Task: estimate the r2SCAN+rVV10 result for Ag₇MnGaSn₃Te₄Se₈ [P1, #1].
Answer: maximum on-site magnetic moment 4.23 μB, magnetic polarization J 0.00 T and energy advantage of parallel spin alignment over the best alternative arrangement -4 meV per magnetic atom